Calculated properties

With SevenNet-0 (machine-learned potential), we obtain for PbSn2C3 in P3m1 (uniaxial [0001] strain of -1%) a strain energy per atom of 1.036 meV atom⁻¹ and a stress along the uniaxial loading direction (positive for tension) of -1.985 GPa.
With GGA-PBEsol, we obtain for ordered Zr0.5Ti0.5Ge in Pmmn (at 3 gigapascals) a unit cell dimension a of 3.760 Å, a unit-cell edge length b of 7.434 Å, a lattice parameter c of 4.802 Å, a mass density of 7.037 g/cc, an average nearest-neighbour interatomic distance of 2.631 Å and a shortest Ge–neighbor distance in the first coordination shell of 2.600 Å.